DFT results

| formula | case | theory | remark | E_min for He ions to deliver the threshold recoil [eV] | E_min for Ne ions to deliver the threshold recoil [eV] | E_min for Ar ions to deliver the threshold recoil [eV] | E_min for Kr ions to deliver the threshold recoil [eV] | E_min for Xe ions to deliver the threshold recoil [eV] | critical electron-beam energy for recoil ejection [keV] |
|---|---|---|---|---|---|---|---|---|---|
| clean Si(100)-p(2×2) buckled-dimer surface after addition of 10.2 Cl atoms per nm² | recoil ejection of Cl from the surface, 1.18 nm² slab at 0 K, outermost Cl launched along the outward normal, 1 bond to substrate Si | r2SCAN molecular dynamics | this method missed its lab check on differences between elements' cohesive energies; may be off, as the trajectory didn't conserve energy well; from the kinematics of one elastic head-on hit from behind, so not a sputtering threshold | 10.1 | 3.97 | 3.68 | 4.39 | 5.48 | 56.2 |
| F-modified monolayer MoS2 (2.9 F/nm²) | recoil ejection of F from the surface, 1.40 nm² slab at 0 K, outermost F launched along the outward normal, 1 bond to substrate Mo | r2SCAN molecular dynamics | not checked against measurements; from the kinematics of one elastic head-on hit from behind, so not a sputtering threshold | 9.39 | 5.40 | 6.18 | 8.96 | 12.2 | 44.8 |